Computed values

Q: What does DFT-r2SCAN give for SrIrRhSe6 [P312]?
A: The E_f is -0.6 eV per atom.

Task: estimate the DFT-HSE06 result for GaBP2 [P-4m2] (under uniaxial strain of -0.5% in the [001] direction).
Answer: calculated minimum direct band gap 1.487 eV

Task: estimate the DFT-r2SCAN result for RbMgAgTe2 [I-4m2].
Answer: calculated minimum direct band gap 2.075 eV

Task: estimate the DFT-PBEsol result for BaSrMgP2 [Cmc21].
Answer: me* 0.35 m₀

Task: estimate the DFT-r2SCAN result for ordered Fe2Ga2Si0.5Ge0.5 [C2/m] (remark: not the ground state).
Answer: magnetization M 0.8 μB per atom

Q: What does DFT-PBEsol give for ordered Ti1.5Zr1.5Au [R32]?
A: The bulk modulus K is 138 GPa.

Q: What does WC give for Sr2Rh3Sn [R-3m] (remark: doubtful: it includes the strain energy of another functional's geometry)?
A: The E_f is -0.5 eV per atom.

Q: What does WC give for Ti8CO [Fm-3m]?
A: The mean atomic volume is 14 Å^3/atom.

Q: What does DFT-HSE06 give for ordered AuGaTe0.5Se1.5 [C2]?
A: The mean atomic volume is 26 Å^3/atom.

Q: What does DFT-PBEsol give for Cd6HfO8 [Fm-3m]?
A: The mean atomic volume is 14 Å^3/atom.

Task: estimate the SG4 result for Ag5In [P-62m].
Answer: E_f -0.1 eV per atom

Task: estimate the PET-MAD-S 1.6 (machine-learned potential) result for Rh2CuV [Fm-3m].
Answer: mean atomic volume 13 Å^3/atom

Task: estimate the HSE06+D3(BJ) result for In5GaSe3S3 [P3m1].
Answer: C13 15.44 GPa, C33 44.72 GPa, C44 13.46 GPa and ν_VRH 0.259

Task: estimate the PET-OMat-S (machine-learned potential) result for ordered Cd0.25Hg0.25Zn0.5Se [Cm].
Answer: mean atomic volume 27 Å^3/atom

Q: What does DFT-HSE06 give for ordered Ba0.5Sr0.5SeO4 [R-3] (remark: without LO-TO splitting)?
A: The maximum zone-center phonon frequency (no LO-TO splitting) is 926 cm-1.

Task: estimate the DFT-HSE06 result for ordered Cs0.5Rb0.5H2N [Pm].
Answer: calculated minimum direct band gap 3.378 eV